Computed values

Calculations on the reaction WCl5 → WCl4* + Cl* (dissociative adsorption) on bare Au(111) (1.16 nm² cell) with r2SCAN+rVV10 yield a Bader partial charge of the reacting gold atom at the transition state of 0.09 e, a Bader partial charge of the reacting tungsten atom at the transition state of 1.88 e and a Bader partial charge of the reacting chlorine atom at the transition state of -0.45 e. Calculations on O migration by the interstitial mechanism in CaF2 (Fm-3m) (path: the lowest for long-range travel, charge 0) with GGA-PBEsol (remark: not checked against measurements) yield a barrier height for migration of 0.18 eV. Calculations on polar o-Hf0.25Zr0.75O2 with 6.25% of the cations replaced by Mg and 3.12% of the O sites left vacant as compensation (unstressed, disorder represented by a single Zr23Hf7Mg2O62 quasirandom cell) with DFT-LDA yield an εr^S (static, mean) of 24.7, a clamped static relative permittivity along a (long axis) of 20.5, an ε22^S (static) of 25.1 and an εcc(0) at fixed strain, c being the polar axis of 28.4. With HSE06 on r2SCAN+rVV10 geometries, we obtain for ZnO (wurtzite), Li content 16.7% and Al content 16.7% of cation sites (zero stress, one Zn32Li8Al8O48 SQS supercell, coherent switching path through the planar layered-hexagonal structure) (remark: not checked against measurements) an energy barrier for polarization reversal of 84.4 meV per formula unit.